A pair made of silicon at the hafnium position and strontium at the hafnium position in monoclinic HfO2 (P2_1/c) (charge -2, C1 symmetry, local vibrational mode: the 3rd highest of 3) was studied in r²SCAN (remark: may lie within the host's longitudinal optical band), where its fraction of the mode's kinetic energy on one O atom 1.67 Å from the defect Si atom equals 0.31, its KE(defect Si)/KE(mode) equals 0.24 and its fraction of the mode's kinetic energy on one O atom 1.66 Å from the defect Si atom equals 0.20.

A pair made of carbon at the silicon position and a missing silicon atom in α-quartz SiO2 (P3_221) (charge 0, C1 symmetry, local vibrational mode: the 4th highest of 5, in a phonon gap) was studied in r²SCAN (remark: may depend on the cell's size and k-points; may lie within the host's longitudinal optical band), where its KE(defect O)/KE(mode) equals 0.19, its mode kinetic energy fraction on O at 1.49 Å from the defect's O equals 0.17, its fraction of the mode's kinetic energy on one O atom 1.36 Å from the defect C atom equals 0.12, its mode kinetic energy fraction on O at 1.41 Å from the defect's O equals 0.10, its normalized kinetic energy distribution (KED) weight of the Si atom contributing most to the mode out of 3 nearby equals 0.08 and its KE(defect C)/KE(mode) equals 0.07.

A pair made of a substitutional carbon atom and a substitutional zinc atom in diamond cubic Si (Fd-3m) (charge 0, C3v symmetry, local vibrational mode: the 2nd highest of 2) was studied in r²SCAN (remark: another spin is lower in r2SCAN; less sure, as it changed much in a smaller cell), where its KE(defect C)/KE(mode) equals 0.74, its greater of the fractional contributions to the mode kinetic energy from the 2 Si neighbours 1.95 Å away from the C of the defect equals 0.05, its lower of the kinetic energy distribution (KED) fractions for the 2 silicon atoms 1.95 Å from the defect's carbon equals 0.04, its fraction of the mode's kinetic energy on a Si atom 1.96 Å from the defect's C atom equals 0.04 and its angle between ⟨111⟩ and the displacement of the defect C atom equals 2 degrees.

Be on Si's site next to interstitial O in 4H-SiC (P63mc) (4H polytype, charge -2, Cs symmetry, local vibrational mode: the 5th highest of 5, in a phonon gap) was studied in r²SCAN, where its greater of the fractional contributions to the mode kinetic energy from the 2 C neighbours 1.87 Å away from the Be of the defect equals 0.34, its lower of the kinetic energy distribution (KED) fractions for the 2 carbon atoms 1.87 Å from the defect's beryllium equals 0.28 and its KE(defect Be)/KE(mode) equals 0.10.

Within r²SCAN, a pair made of carbon at the silicon position and carbon at the silicon position in beta-Si3N4 (P6_3/m) (charge -2, Cs symmetry, local vibrational mode: the highest of 3 found about its light atoms, shared by the defect's C and C) (remark: further local modes may be missing) is found to have a proportion of the vibrational mode's kinetic energy carried by the other atom of the defect's C pair of 0.27, a KE(C)/KE(mode) for one of the defect's two C atoms of 0.27, a fraction of the mode's kinetic energy on one N atom 1.45 Å from the defect C atom of 0.15, a mode KE fraction on one nearby N of 0.10 and a tilt of the oscillation direction away from the c-axis for the other C atom of the defect complex of 30 degrees.